First-principles data

[PET-MAD (a learned potential)] Ge jump along Si(0)–Si(III)–O in Si(001)/SiO2 interface model A (entry 37, d(Si–Si) = 2.33 Å, ∠Si–O–Si = 143°): formation energy relative to the atom in crystalline Si = 3.60 eV, energy change in the hop = 1.67 eV
[PET-MAD (a learned potential)] arsenic moving along the Si³⁺–O–Si³⁺ bridge (no. 21, bond angle 146°) at a rough boundary between (001)-oriented silicon and SiO2: formation energy relative to the atom in crystalline Si = 4.05 eV, migration barrier = 0.328 eV
[HSE06] silicon atom jump along the Si⁺–Si⁺–O linkage at the SiO2/Si(111) interface (model A, entry no. 16, Si–Si distance of 2.30 Å, Si–O–Si bond angle of 135°) (remark: the structure didn't stay intact): formation energy relative to the atom in crystalline Si = 3.34 eV, energy change in the hop = -1.50 eV, migration barrier = 0.903 eV
[PET-MAD (a learned potential)] elementary P diffusion step along the O–Si⁴⁺–O linkage around site no. 5 (θ(Si–O–Si) = 129°, 154°) at the model C Si(110)–SiO2 interface subjected to -4.0% strain: formation energy relative to the atom in crystalline Si = 4.61 eV, energy change in the hop = 0.101 eV
[PET-MAD (a learned potential)] interfacial C in -4.0%-strained Si(110)/SiO2 (hop path Si⁰→Si³⁺→O, model A, entry #8: r(Si–Si) = 2.34 Å, θ(Si–O–Si) = 134°): formation energy relative to the atom in crystalline Si = 0.453 eV, energy change in the hop = 4.09 eV